{"formula": "ScNiAlO4", "sg": "Imma", "case": "neutral aluminum-site vacancy, 28-atom cell", "xc": "r2SCAN+rVV10", "remark": "not the ground state", "net spin magnetisation per cell [Bohr magnetons]": 5, "largest on-site spin moment [Bohr magnetons]": 1.232}
{"formula": "WPt12Cu3", "sg": "P4/mmm", "case": "nickel-for-platinum substitution (site 5 of 5), 4.17% Ni", "xc": "r2SCAN meta-GGA", "average DOS within approximately ±0.4 eV of the Fermi level [states/eV per atom]": 0.820, "net spin magnetisation per cell [Bohr magnetons]": 0.002, "largest on-site spin moment [Bohr magnetons]": 0.001}
{"formula": "In2Ga4PAs5", "sg": "P3m1", "case": "neutral arsenic-on-gallium antisite (site 3 of 4), 36-atom cell", "xc": "DFT (PBEsol)", "remark": "doubtful", "net spin magnetisation per cell [Bohr magnetons]": 0.222, "largest on-site spin moment [Bohr magnetons]": 0.025}
{"formula": "YGaAl6N8", "sg": "P-42m", "case": "neutral copper interstitial, 32-atom cell, from the pure elements", "xc": "HSE06 hybrid DFT", "remark": "doubtful: it includes the strain energy of another functional's geometry", "energy of formation [eV]": 5.9}
{"formula": "CaV4O10", "sg": "Pm", "case": "hafnium-for-vanadium substitution (site 2 of 4), 1 in 8", "xc": "HSE06 hybrid DFT", "average DOS within approximately ±0.4 eV of the Fermi level [states/eV per atom]": 0.022, "spin polarization near E_F [%]": -52.75, "net spin magnetisation per cell [Bohr magnetons]": 1, "largest on-site spin moment [Bohr magnetons]": 0.767}
{"formula": "Ti3CuAl2", "sg": "P2/m", "case": "(001)-oriented surface, 6.8 Å film", "xc": "PBEsol+DMFT", "largest long-lived d-shell local moment in the paramagnetic state [Bohr magnetons]": 0.394, "max. instantaneous d moment [Bohr magnetons]": 1.731, "quasiparticle mass renormalisation": 1.331}
{"formula": "LaRuGe3", "sg": "I4mm", "case": "neutral lanthanum-site vacancy, 25-atom cell", "xc": "r2SCAN meta-GGA", "average nearest-neighbor outward relaxation at the defect site [angstrom]": -0.036, "maximum displacement of a host atom from its unrelaxed position [angstrom]": 0.118}
{"formula": "OsRuAl4", "sg": "Pmc21", "xc": "DFT-LDA", "average DOS within approximately ±0.4 eV of the Fermi level [states/eV per atom]": 0.391}
{"formula": "Y3Zr2N4", "sg": "P-3m1", "case": "tungsten-for-zirconium substitution, 1 in 8", "xc": "DFT (PBEsol)", "average DOS within approximately ±0.4 eV of the Fermi level [states/eV per atom]": 0.389}
{"formula": "Y3RhGa3Sn2", "sg": "P-62m", "case": "(10-10)-oriented surface, 18.6 Å film", "xc": "N12", "workfunction [eV]": 3.1}
{"formula": "Pb4SSe2Te", "sg": "Cmmm", "case": "neutral oxygen interstitial, 32-atom cell", "xc": "r2SCAN meta-GGA", "maximum displacement of a host atom from its unrelaxed position [angstrom]": 0.611}
{"formula": "Bi5SbSe2Te7", "sg": "P1", "case": "I substituting for Se (next to 6 Bi), 1 in 4", "xc": "rVV10", "remark": "doubtful", "energy of substitution [eV]": 0.1}
{"formula": "CaMg2Hg3O6", "sg": "C2/m", "xc": "DFT (PBEsol)", "hole effective mass (harmonic mean over directions) [m₀]": 1.244, "G_Hill [GPa]": 25.81, "polycrystalline Young's modulus (Hill) [GPa]": 70.77, "highest Γ-point phonon frequency of the simulation cell [1/cm]": 662.5, "E_mix (ref. MgHgO2 and CaHgO2, both R-3m) [meV/atom]": 13.59, "Poisson's ratio (Hill)": 0.371}
{"formula": "Y8Ge5Sn", "sg": "I-4", "xc": "OFR2", "average DOS within approximately ±0.4 eV of the Fermi level [states/eV per atom]": 0.415}
{"formula": "Ti2GaC", "sg": "R-3m", "case": "neutral carbon self-interstitial, 64-atom cell, from the pure elements", "xc": "HSE06 hybrid DFT", "remark": "doubtful: it includes the strain energy of another functional's geometry", "energy of formation [eV]": 1.6}
{"formula": "MgLaCuP2", "sg": "P3m1", "xc": "DFT (PBEsol)", "remark": "doubtful", "mean electronic dielectric constant ε_∞": 14.43, "isotropically averaged refractive index n(λ → ∞)": 3.798}
{"formula": "Sc2Sb2Se3Te3", "case": "sheet", "xc": "v2-sregTM", "remark": "doubtful", "ionisation energy [eV]": 5.1}
{"formula": "Mg2Pt3Al", "sg": "Cmmm", "case": "(010)-oriented surface, 12.3 Å film", "xc": "r2SCAN meta-GGA", "workfunction [eV]": 4.6}
{"formula": "RbKAuP", "sg": "P21/m", "xc": "LAK", "calculated max. energy gap near E_F [eV]": 1.311, "calculated electronic gap between occupied and empty levels [eV]": 1.311}
{"formula": "Ba2Ag2S2Se", "sg": "C2/m", "xc": "PET-OMat-S+D3(BJ) (machine-learned potential)", "G_Hill [GPa]": 18.49, "polycrystalline Young's modulus (Hill) [GPa]": 48.68, "Poisson's ratio (Hill)": 0.316, "polycrystalline longitudinal elastic wave velocity v_l [km/s]": 3.580, "speed of sound (shear waves, polycrystal) [km/s]": 1.856, "Debye temperature from elastic wave velocities [K]": 203.7}
{"formula": "rock salt PbTe", "case": "calcium-for-lead substitution, 1 in 16", "observed": "undoped PbTe (rock-salt, Fm-3m): band gap = 0.3 eV", "xc": "DFT (PBEsol)", "calculated max. energy gap near E_F [eV]": 0.674, "calculated electronic gap between occupied and empty levels [eV]": 0.674}
{"formula": "TaSe2H", "sg": "R3m", "xc": "r2SCAN+D3(BJ)", "E_form [eV/atom]": -0.9}
{"formula": "Ir6NiGa5", "sg": "Immm", "xc": "r2SCAN meta-GGA", "remark": "doubtful", "E_form [eV/atom]": -0.4}
{"formula": "Ti3Ta2C4", "sg": "C2/m", "case": "molybdenum-for-tantalum substitution, 1 in 6", "xc": "DFT-LDA", "remark": "doubtful: it includes the strain energy of another functional's geometry", "energy of substitution [eV]": 0.7}
{"formula": "TiTe", "sg": "I41md", "xc": "rSCAN", "calculated electronic gap between occupied and empty levels [eV]": 0.000}
{"formula": "Ti3Hf2C2N3", "sg": "R-3m", "case": "neutral carbon-site vacancy, 40-atom cell", "xc": "r2SCAN+SOC", "average DOS within approximately ±0.4 eV of the Fermi level [states/eV per atom]": 0.331}
{"formula": "PbGeAs4Te8", "sg": "Cm", "xc": "r2SCAN+rVV10", "average volume per atom [A^3/atom]": 30}
{"formula": "Pd4AgAu2", "sg": "C2/c", "xc": "EAM (force field)", "speed of sound (shear waves, polycrystal) [km/s]": 1.664, "Debye temperature from elastic wave velocities [K]": 224.2}
{"formula": "H4MnPO5F", "sg": "P-1", "case": "neutral oxygen-site vacancy (site 2 of 5), 24-atom cell", "xc": "LDA+U", "net spin magnetisation per cell [Bohr magnetons]": 10, "largest on-site spin moment [Bohr magnetons]": 4.669}
{"formula": "orthorhombic MgGeN2", "case": "arsenic-for-magnesium substitution, 25% As", "xc": "r2SCAN meta-GGA", "remark": "doubtful: the cells may differ in a second way, such as a distortion that only some of them made, so their differences needn't come from the stated change", "average of the 4 shortest interatomic distances from the doping site [angstrom]": 2.307}
{"formula": "CsI2Br", "sg": "Pnma", "case": "(001) surface, 14.5 Å film", "xc": "TM", "ionisation energy [eV]": 6.1}
{"formula": "MgCd5Te6", "sg": "P2", "case": "neutral magnesium self-interstitial, 24-atom cell", "xc": "r2SCAN meta-GGA", "remark": "doubtful", "net spin magnetisation per cell [Bohr magnetons]": 0.250, "largest on-site spin moment [Bohr magnetons]": 0.043}